With r²SCAN, we obtain for W on an interfacial Si site (coherent interface, C54 TiSi2(001) / O-terminated α-quartz SiO2(0001)) (1 solute atom/0.59 nm², supercell matching 1:1 surface cells, rotation θ = 0.1°, ε(SiO2) = -2.9%, -3.4%, with a < b < c) (remark: not checked against measurements; an idealized interface, with no sites tried inside the SiO2; may not be fully relaxed) an impurity segregation energy at the most favourable site with respect to a substitutional lattice site in bulk TiSi2 (negative = exothermic) of -1.34 eV.
Calculations on Co substituting for Si at the (131) twin boundary in C54 TiSi2 (substituting on the most compressed Si site, one solute atom per 0.73 nm², with a the shortest axis and c the longest) with r²SCAN (remark: not checked against measurements) yield an E_seg relative to a substitutional site in bulk TiSi2 (negative if bound) of -0.74 eV.